Simulation summary

HSE run on PtSnHfS6 in P312, no. 149, 2D slab, 1 layer finished: ionization energy = 7.2 eV
optB86b-vdW run on ZrSnSe4 in P21/m, sheet, 1 layer finished: ionization energy = 6.0 eV
HSE run on HPbOI, 2D slab finished: ionization energy = 6.3 eV
r²SCAN run on Al2Si2P3Br3 in P31m, no. 157, 2D slab, 4 layers (remark: doubtful) finished: ionization energy = 6.4 eV
LDA run on tricalcium aluminate in I4/mmm, no. 139, (101) face, 7.2 Å film finished: ionization energy = 5.4 eV
HSE run on Pb4SnS5 in C2/m, (100) surface, 12.0 Å film finished: ionization energy = 5.0 eV
r²SCAN run on RhZnF6 in R-3, no. 148, (10-10) face, 5.8 Å film finished: ionization energy = 8.4 eV
HISS+SOC run on BiLuO3 in Pnma, no. 62, (100) face, 6.1 Å film finished: ionization energy = 6.4 eV
WC run on Al2In3P4As in C2, no. 5, (100) face, 18.2 Å film finished: ionization energy = 4.6 eV
r²SCAN run on Ra2TeH2, (101) film, about 8 Å thick (on the ordered crystal's own axes) finished: ionization energy = 2.7 eV
HISS run on zirconium trisulfide in P21/m, no. 11, 2D slab, 2 layers finished: ionization energy = 7.0 eV
HSE run on FeBaTeO6 in P312, no. 149, (11-20) face, 7.6 Å film (remark: doubtful: the k-mesh, or the interpolation on it, may be too coarse) finished: ionization energy = 7.5 eV
r²SCAN+D4 run on InLiSi2O6 clinopyroxene, (001) face, 7.6 Å film finished: ionization energy = 6.3 eV
GGA-PBEsol run on Al2In3P4Sb in R3m, no. 160, (11-20) face, 4.1 Å film finished: ionization energy = 5.5 eV
TASK run on Bi2PoSe2 in R3m, no. 160, 2D slab, 2 layers (remark: doubtful) finished: ionization energy = 6.2 eV
TASK run on AuBa2P, (110)-oriented slab, about 8 Å thick (on the ordered crystal's own axes) finished: ionization energy = 2.5 eV
GGA-PBEsol run on BaHAt in P4/nmm, no. 129, (100) face, 9.4 Å film finished: ionization energy = 4.4 eV
r²SCAN run on ZnSr2NAs in P21/m, no. 11, (010) face, 4.0 Å film finished: ionization energy = 3.1 eV
HISS+SOC run on TiHfSSe3 in Pm, no. 6, 2D slab, 3 layers (remark: doubtful: this k-mesh is coarse for a metal) finished: ionization energy = 6.0 eV
HSE run on Cu2CsCl2I in P21/m, no. 11, (100) face, 21.2 Å film finished: ionization energy = 5.4 eV
HSE run on Ca2FeN2 in C2/m, (001) surface, 22.5 Å film (remark: not the ground state; doubtful) finished: ionization energy = 2.1 eV
HSEsol run on Si2Se in Cmcm, sheet, 1 layer finished: ionization energy = 5.2 eV
GGA-PBEsol run on AuYO2 in P63/mmc, no. 194, (10-10) face, 15.3 Å film finished: ionization energy = 5.5 eV
r²SCAN+rVV10 run on ScSiTe3 in P-31m, no. 162, 2D slab, 2 layers finished: ionization energy = 5.6 eV